First-principles data

rev-vdW-DF2 predicts that Zr substituting for Nb (3-fold site) in HfNb2WC3 (R3m) (1 in 14) (remark: doubtful: it includes the strain energy of another functional's geometry) has a substitution energy of 0.01 eV. rVV10 predicts that hexagonal Sb2Te (remark: doubtful) has a density of states within about 0.4 eV of the Fermi energy of 0.161 states/eV per atom. r²SCAN+D3(BJ) gives tetragonal ScZrTaO6 (P42nm) a calculated Eg of 3.85 eV. HSE06 gives C_N in orthorhombic In3NAsSb (Imm2) (1 out of 5) a density of states within about 0.4 eV of the Fermi energy of 0.145 states/eV per atom.